Simulation summary

According to rSCAN, Cs3RbSe6 (Cm) (remark: doubtful: it includes the strain energy of another functional's geometry) has a mixing enthalpy with respect to Cmc21 Rb₂Se₃ and Cmc21 Cs₂Se₃ of 7.582 meV per atom.
According to rSCAN, CsRbSe₃ (#36) (remark: doubtful: it includes the strain energy of another functional's geometry) has a mixing enthalpy with respect to Cmc21 Rb₂Se₃ and Cmc21 Cs₂Se₃ of 14.33 meV per atom.